crystal	case	theory	remark	adsorption energy before reaction (negative if bound) [eV]
α-cristobalite SiO2(101) surface with 4.9 single silanol groups/nm²	reaction O-AlMeCl* + H2O → O-AlMe(OH)* + HCl (co-reactant's ligand exchange; following O-H* + AlMe2Cl → O-AlMeCl* + CH4; the grafted Al is bonded to one O and one OH of the surface), 1.63 nm² supercell	HSE06-D3(BJ)//r2SCAN+rVV10 with a CCSD(T) cluster correction	not checked against measurements; includes a rearrangement of the surface	-1.06